| Formula | Space group | Functional | Result |
|---|---|---|---|
| LuYO2(O2) | Cm | r²SCAN | separation between the STH level and the top of the valence band 1.87 eV; stabilisation energy of the self-trapped hole relative to the delocalised hole 0.68 eV |
| Zr4CN3 | Cmmm | r²SCAN | calculated density 7.06 g/cm^3; formation energy ΔEcp relative to the most competing phases 2 meV per atom; E_coh 7.33 eV/atom; N(EF) 0.29 per eV per atom |